First-principles data

Crystal  System  Theory  Remark  Result
a-InGaZnO (In:Ga:Zn = 1:1:2)  O atom (bonded to 1 Ga and 3 Zn; 2.73 Å from the defect) at interstitial H (charge -1; as H on metal; nearest metals Zn at 1.5 Å, In at 2.0 Å, In at 3.3 Å, Zn at 3.6 Å and In at 3.7 Å)  DFT-r2SCAN  such values missed their lab check; a learned potential made the glass; usually not the lowest form at this charge; includes a lasting rearrangement of the glass  ¹⁷O NMR quadrupolar coupling parameter C_Q 3.35 MHz; EFG asymmetry parameter η 0.46
a-InGaZnO (In:Ga:Zn = 3:1:2)  O atom (bonded to 3 In and 1 Zn; 2.50 Å from the defect) at interstitial H (charge +1; as a hydroxyl; nearest metals Zn at 2.5 Å, In at 2.5 Å, Zn at 2.7 Å, In at 2.8 Å and Ga at 3.5 Å)  DFT-r2SCAN  such values missed their lab check; a learned potential made the glass; includes a lasting rearrangement of the glass  ¹⁷O NMR quadrupolar coupling parameter C_Q 1.96 MHz; EFG asymmetry parameter η 0.75
a-InGaZnO (In:Ga:Zn = 4:1:1)  O atom (bonded to 3 In; to 3 In and 1 Ga without the defect; 2.72 Å from the defect) at an O vacancy holding one H (charge +1; as H on metal; the missing O was bonded to 1 In and 2 Ga; nearest metals Ga at 1.8 Å, In at 2.3 Å, Ga at 2.7 Å, In at 3.6 Å and In at 3.6 Å)  LAK on r2SCAN geometries  such values missed their lab check; a learned potential made the glass; the sign means little, as η is near 1  ¹⁷O NMR quadrupolar coupling parameter C_Q 2.92 MHz
amorphous In-Zn oxide (In:Zn = 1:3)  O atom (bonded to 2 In and 2 Zn; 2.85 Å from the defect) at an O vacancy (charge 0; the missing O was bonded to 4 Zn; nearest metals Zn at 1.5 Å, Zn at 1.9 Å, Zn at 2.2 Å, Zn at 2.3 Å and Zn at 3.3 Å)  LAK on r2SCAN geometries  such values missed their lab check; a learned potential made the glass; includes a lasting rearrangement of the glass  ¹⁷O NMR quadrupolar coupling parameter C_Q -2.27 MHz
amorphous In-Ga-Zn oxide (In:Ga:Zn = 2:1:1)  O atom (bonded to 3 In at 2.07 to 2.12 Å), defect-free, quenched sample 3  r2SCAN with semicore states  such values missed their lab check; a learned potential made the glass  ¹⁷O NMR quadrupolar coupling parameter C_Q 2.83 MHz
amorphous In-Zn-O with In:Zn = 1:5  O atom (bonded to 1 In and 3 Zn; 3.27 Å from the defect) at an O vacancy (charge +2; the missing O was bonded to 4 Zn; nearest metals Zn at 2.1 Å, Zn at 2.5 Å, Zn at 2.6 Å, Zn at 2.7 Å and Zn at 3.7 Å)  LAK on r2SCAN geometries  such values missed their lab check; a learned potential made the glass; includes a lasting rearrangement of the glass  ¹⁷O NMR quadrupolar coupling parameter C_Q 3.22 MHz
a-InGaZnO (In:Ga:Zn = 2:2:1)  O atom (bonded to 1 In, 1 Ga and 1 Zn; 3.97 Å from the defect) at interstitial H (charge +1; as a hydroxyl; nearest metals Ga at 2.3 Å, Ga at 2.5 Å, Ga at 2.6 Å, In at 2.7 Å and In at 3.5 Å)  DFT-r2SCAN  such values missed their lab check; a learned potential made the glass; includes a lasting rearrangement of the glass  ¹⁷O NMR quadrupolar coupling parameter C_Q 5.19 MHz; EFG asymmetry parameter η 0.08
amorphous Ga-Zn-O with Ga:Zn = 5:1  O atom (bonded to 2 Ga and 1 Zn; 2.85 Å from the defect) at interstitial H (charge -1; as a hydroxyl; nearest metals Ga at 2.6 Å, Zn at 2.7 Å, Ga at 3.1 Å, Ga at 3.2 Å and Ga at 3.3 Å)  HSE06 on r2SCAN geometries  such values missed their lab check; a learned potential made the glass; metals trap two of the electrons, and in HSE06 such forms are almost never as stable as charge +1; includes a lasting rearrangement of the glass  ¹⁷O NMR quadrupolar coupling parameter C_Q 6.78 MHz
a-InGaZnO (In:Ga:Zn = 10:1:1)  O atom (bonded to 3 In; 3.90 Å from the defect) at interstitial H (charge -1; as a hydroxyl; nearest metals In at 2.5 Å, In at 2.8 Å, In at 2.8 Å, Ga at 2.8 Å and Zn at 2.9 Å)  HSE06 on r2SCAN geometries  such values missed their lab check; a learned potential made the glass; it may ionize in a larger cell; metals trap two of the electrons, and in HSE06 such forms are almost never as stable as charge +1; includes a lasting rearrangement of the glass  ¹⁷O NMR quadrupolar coupling parameter C_Q 4.98 MHz
low-density a-InGaZnO$_4$ (ρ = 5.24 g/cm³)  O atom (bonded to 3 In at 2.00 to 2.15 Å), defect-free, melt-quenched sample 1  LAK on r2SCAN geometries  such values missed their lab check; a learned potential made the glass  ¹⁷O NMR quadrupolar coupling parameter C_Q -4.34 MHz
amorphous In-Ga-Zn oxide (In:Ga:Zn = 1:3:2)  O atom (bonded to 1 In, 1 Ga and 3 Zn at 2.01 to 2.31 Å), defect-free, quenched sample 3  DFT-r2SCAN  such values missed their lab check; a learned potential made the glass  ¹⁷O NMR quadrupolar coupling parameter C_Q 1.69 MHz; EFG asymmetry parameter η 0.55
amorphous In-Zn-O with In:Zn = 1:1  O atom (bonded to 2 In and 2 Zn; 3.82 Å from the defect) at interstitial H (charge -1; as H on metal; nearest metals Zn at 1.7 Å, Zn at 1.8 Å, In at 2.8 Å, Zn at 2.9 Å and Zn at 3.1 Å)  HSE06 on r2SCAN geometries  such values missed their lab check; a learned potential made the glass; usually not the lowest form at this charge  ¹⁷O NMR quadrupolar coupling parameter C_Q 2.34 MHz
amorphous In-Zn-O with In:Zn = 2:1  O atom (bonded to 3 In; 3.34 Å from the defect) at an O vacancy holding one H (charge -1; as H on metal; the missing O was bonded to 3 In; nearest metals In at 1.5 Å, In at 2.1 Å, In at 2.4 Å, Zn at 2.4 Å and In at 3.6 Å)  LAK on r2SCAN geometries  such values missed their lab check; a learned potential made the glass; it may ionize in a larger cell; metals trap two of the electrons, and in HSE06 such forms are almost never as stable as charge +1; includes a lasting rearrangement of the glass  ¹⁷O NMR quadrupolar coupling parameter C_Q 3.55 MHz
amorphous In-Ga-O with In:Ga = 3:1  O atom (bonded to 4 In; 3.05 Å from the defect) (the higher in coupling of 2 such) at an O vacancy holding two H (charge +2; as one H on metal and a hydroxyl; the missing O was bonded to 3 In; nearest metals In at 1.8 Å, In at 2.2 Å, In at 2.3 Å, In at 3.7 Å and In at 3.7 Å)  LAK on r2SCAN geometries  such values missed their lab check; a learned potential made the glass  ¹⁷O NMR quadrupolar coupling parameter C_Q 2.44 MHz
a-InGaZnO (In:Ga:Zn = 1:3:6)  O atom (bonded to 1 Ga and 3 Zn at 1.86 to 2.03 Å), defect-free, melt-quenched sample 2  HSE06 on r2SCAN geometries  such values missed their lab check; a learned potential made the glass  ¹⁷O NMR quadrupolar coupling parameter C_Q -1.76 MHz
amorphous In-Ga-O with In:Ga = 2:1  O atom (bonded to 4 In; 2.58 Å from the defect) at interstitial H (charge -1; as a hydroxyl; nearest metals In at 2.4 Å, In at 2.5 Å, In at 2.6 Å, Ga at 2.8 Å and In at 3.1 Å)  HSE06 on r2SCAN geometries  such values missed their lab check; a learned potential made the glass; the structure isn't a minimum in HSE06; it may ionize in a larger cell; metals trap two of the electrons, and in HSE06 such forms are almost never as stable as charge +1  ¹⁷O NMR quadrupolar coupling parameter C_Q -2.50 MHz
a-InGaZnO (In:Ga:Zn = 3:1:1)  O atom (bonded to 2 In and 1 Ga; 3.06 Å from the defect) at an O vacancy (charge +2; the missing O was bonded to 3 In; nearest metals In at 2.2 Å, In at 2.2 Å, In at 2.7 Å, In at 3.4 Å and In at 3.6 Å)  HSE06 on r2SCAN geometries  such values missed their lab check; a learned potential made the glass; includes a lasting rearrangement of the glass  ¹⁷O NMR quadrupolar coupling parameter C_Q 5.39 MHz
a-InGaZnO (In:Ga:Zn = 1:4:1)  O atom (bonded to 1 In and 2 Ga; 2.41 Å from the defect) at interstitial H (charge +1; as a hydroxyl; nearest metals Ga at 2.5 Å, In at 2.7 Å, Ga at 2.8 Å, In at 3.1 Å and Ga at 3.2 Å)  DFT-r2SCAN  such values missed their lab check; a learned potential made the glass  ¹⁷O NMR quadrupolar coupling parameter C_Q 3.86 MHz; EFG asymmetry parameter η 0.45
a-InGaZnO (In:Ga:Zn = 2:3:1)  O atom (bonded to 2 In and 1 Ga; 3.24 Å from the defect) at an O vacancy holding one H (charge +1; as H on metal; the missing O was bonded to 2 In and 1 Ga; nearest metals Ga at 1.7 Å, In at 2.1 Å, In at 3.3 Å, In at 3.5 Å and Ga at 3.6 Å)  LAK on r2SCAN geometries  such values missed their lab check; a learned potential made the glass  ¹⁷O NMR quadrupolar coupling parameter C_Q 3.94 MHz
amorphous In-Ga-O with In:Ga = 1:1  O atom (neighbours Ga at 1.79 Å (which has 4 O), Ga at 1.89 Å (3 O), Ga at 2.00 Å (5 O); 2.77 Å from the defect) at an O vacancy holding one H (charge +1; as H on metal; the missing O was bonded to 2 In and 2 Ga; nearest metals In at 2.2 Å, Ga at 2.4 Å, Ga at 2.4 Å, In at 2.8 Å and Ga at 3.4 Å)  HSE06 on r2SCAN geometries  such values missed their lab check; a learned potential made the glass  ¹⁷O NMR quadrupolar coupling parameter C_Q 6.21 MHz; EFG asymmetry parameter η 0.64
a-InGaZnO (In:Ga:Zn = 2:1:2)  O atom (bonded to 1 In and 2 Zn; to 1 In, 1 Ga and 2 Zn without the defect; 2.02 Å from the defect) at an O vacancy (charge +2; the missing O was bonded to 3 In and 1 Zn; nearest metals In at 2.1 Å, Zn at 2.1 Å, In at 2.3 Å, In at 2.7 Å and In at 3.3 Å)  DFT-r2SCAN  such values missed their lab check; a learned potential made the glass  ¹⁷O NMR quadrupolar coupling parameter C_Q 5.75 MHz; EFG asymmetry parameter η 0.74
a-InGaZnO (In:Ga:Zn = 5:1:3)  O atom (bonded to 2 In and 1 Ga; 2.92 Å from the defect) at an O vacancy holding two H (charge 0; as two H on metals; the missing O was bonded to 3 In and 1 Zn; nearest metals In at 1.9 Å, In at 2.5 Å, In at 2.5 Å, Zn at 2.6 Å and In at 3.6 Å)  LAK on r2SCAN geometries  such values missed their lab check; a learned potential made the glass  ¹⁷O NMR quadrupolar coupling parameter C_Q 4.23 MHz
glassy In$_2$O$_3$  O atom (bonded to 3 In at 2.11 to 2.18 Å), defect-free, melt-quenched sample 1  DFT-r2SCAN  such values missed their lab check; a learned potential made the glass  ¹⁷O NMR quadrupolar coupling parameter C_Q 4.50 MHz; EFG asymmetry parameter η 0.61
glassy Ga$_2$O$_3$  O atom (bonded to 3 Ga; 3.24 Å from the defect) at interstitial H (charge -1; as H on metal; nearest metals Ga at 1.6 Å, Ga at 2.3 Å, Ga at 2.6 Å, Ga at 2.7 Å and Ga at 3.1 Å)  LAK on r2SCAN geometries  such values missed their lab check; a learned potential made the glass; usually not the lowest form at this charge; includes a lasting rearrangement of the glass  ¹⁷O NMR quadrupolar coupling parameter C_Q 6.10 MHz